| crystal | space group | theory | result |
|---|---|---|---|
| K2LiCuCl6 | #14 | r²SCAN+rVV10 | mean electron mass 8.20 electron masses |
| LiYI4 | P2/m | r²SCAN+rVV10 | volume 36.9 Å³ per atom |